Simulation summary

| formula | system | functional | remark | highest occupied level of the slab relative to vacuum [eV] | energy of the slab's lowest empty electronic level with the vacuum level at zero [eV] |
|---|---|---|---|---|---|
| OH-terminated wz-CoO(0001), 5.7 bridge-bonded OH per nm², a model for cobalt's native oxide | full inhibitor layer of trimethoxy(propyl)silane (bound by Si(nPr)(OMe)3 + H* → SiC5H13O2* + CH4O), A = 1.40 nm², θ = 2.8 molecules nm⁻² | r2SCAN+rVV10 | - | -3.48 | -2.47 |
| amorphous HfO2 with 6.7×10¹⁴ OH/cm² | full inhibitor layer of FC6H4NH2 (bound by FC6H4NH2 + OH* → C6H5NF* + H2O), A = 1.19 nm², θ = 3.3 molecules nm⁻² | r2SCAN+rVV10 | one patch of a glass that a learned potential made | -5.16 | -2.65 |
| Si0.5Ge0.5(100) with OH on each dimer's Si and H on its Ge, on alternate sides of the row | inhibitor layer of aniline (bound by aniline → C6H6N* + H*, opening a bond of the surface), A = 1.22 nm², θ = 0.8 molecules nm⁻² | r2SCAN+rVV10 | this layer may not form | -4.67 | -3.09 |